Computed values

η-Hf3N2 in R-3m, #166 (spin-orbit: if heavy) was studied in the Boltzmann equation for a metal (on r2SCAN's electron-phonon coupling, with PBEsol's spin-orbit correction), where its phonon contribution to the electrical resistivity at 300 K at the r2SCAN level, with any spin-orbit coupling (SOC) correction included equals 30.32 micro-ohm cm, its ρph(300 K) along the best-conducting direction (r2SCAN, SOC-corrected where applicable) equals 21.52 micro-ohm cm, its resistivity anisotropy ρ_max/ρ_min (r2SCAN, with any spin-orbit correction) equals 1.77, its electron λ_mfp (300 K, r2SCAN, any SOC correction applied) equals 7.2 nm, its Drude relaxation time at 300 K (r2SCAN, with any spin-orbit correction) equals 13.3 fs and its r2SCAN resistivity of a square wire of width 8 nm at 300 K, including any spin-orbit correction equals 39.0 micro-ohm cm.

Within the Boltzmann equation for a metal (on r2SCAN's electron-phonon coupling, with PBEsol's spin-orbit correction), Hf6C in R-3, #148 (spin-orbit: if heavy) is found to have a phonon contribution to the electrical resistivity at 300 K at the r2SCAN level, with any spin-orbit coupling (SOC) correction included of 122.62 micro-ohm cm, a ρph(300 K) along the most conductive axis of 80.99 micro-ohm cm, a ρ_max/ρ_min over crystal directions of 2.04, an electron λ_mfp (300 K, r2SCAN, any SOC correction applied) of 3.6 nm, a Drude relaxation time at 300 K (r2SCAN, with any spin-orbit correction) of 13.7 fs and a r2SCAN resistivity of a square wire of width 8 nm at 300 K, including any spin-orbit correction of 107.2 micro-ohm cm.

Within phonons alone in r2SCAN, at 300 K, La3CdO in Pm-3m, #221 (spin-orbit: if heavy) is found to have a phonon contribution to the electrical resistivity at 300 K at the r2SCAN level, with any spin-orbit coupling (SOC) correction included of 29.05 micro-ohm cm and an electron λ_mfp (300 K, r2SCAN, any SOC correction applied) of 5.1 nm.

Zr4Al2S in I-42d, #122 (spin-orbit: if heavy) was studied in phonons alone in r2SCAN, at 300 K, where its phonon contribution to the electrical resistivity at 300 K at the r2SCAN level, with any spin-orbit coupling (SOC) correction included equals 97.99 micro-ohm cm and its electron λ_mfp (300 K, r2SCAN, any SOC correction applied) equals 2.5 nm.

Within the Boltzmann equation for a metal (on r2SCAN's electron-phonon coupling, with PBEsol's spin-orbit correction), W2AlB2 in Cmmm, #65 (spin-orbit: if heavy) is found to have a phonon contribution to the electrical resistivity at 300 K at the r2SCAN level, with any spin-orbit coupling (SOC) correction included of 14.52 micro-ohm cm, a ρph(300 K) along the most conductive axis of 7.21 micro-ohm cm, a ρ_max/ρ_min over crystal directions of 5.94, an electron λ_mfp (300 K, r2SCAN, any SOC correction applied) of 8.9 nm, a Drude relaxation time at 300 K (r2SCAN, with any spin-orbit correction) of 13.5 fs and a r2SCAN resistivity of a square wire of width 8 nm at 300 K, including any spin-orbit correction of 12.6 micro-ohm cm.

Ti2Ta3Mo4 in I4/mmm (spin-orbit: if heavy) was studied in the Boltzmann equation for a metal (on r2SCAN's electron-phonon coupling, with PBEsol's spin-orbit correction), where its phonon contribution to the electrical resistivity at 300 K at the r2SCAN level, with any spin-orbit coupling (SOC) correction included equals 31.11 micro-ohm cm, its ρph(300 K) along the best-conducting direction (r2SCAN, SOC-corrected where applicable) equals 25.53 micro-ohm cm, its resistivity anisotropy ρ_max/ρ_min (r2SCAN, with any spin-orbit correction) equals 2.17, its electron λ_mfp (300 K, r2SCAN, any SOC correction applied) equals 2.4 nm, its Drude scattering time τ at 300 K equals 4.49 fs and its r2SCAN resistivity of a square wire of width 8 nm at 300 K, including any spin-orbit correction equals 32.8 micro-ohm cm.

BaCu2Ga in P63/mmc, #194 (spin-orbit: if heavy) was studied in phonons alone in r2SCAN, at 300 K, where its phonon contribution to the electrical resistivity at 300 K at the r2SCAN level, with any spin-orbit coupling (SOC) correction included equals 26.56 micro-ohm cm and its electron λ_mfp (300 K, r2SCAN, any SOC correction applied) equals 5.4 nm.

Within the Boltzmann equation for a metal (on r2SCAN's electron-phonon coupling, with PBEsol's spin-orbit correction), TaV4Tc3 in Im-3m, #229 (spin-orbit: if heavy) is found to have a phonon contribution to the electrical resistivity at 300 K at the r2SCAN level, with any spin-orbit coupling (SOC) correction included of 7.65 micro-ohm cm, a ρph(300 K) along the best-conducting direction (r2SCAN, SOC-corrected where applicable) of 7.65 micro-ohm cm, a resistivity anisotropy ρ_max/ρ_min (r2SCAN, with any spin-orbit correction) of 1.00, an electron λ_mfp (300 K, r2SCAN, any SOC correction applied) of 15.1 nm, a Drude scattering time τ at 300 K of 19.5 fs and a r2SCAN resistivity of a square wire of width 8 nm at 300 K, including any spin-orbit correction of 22.4 micro-ohm cm.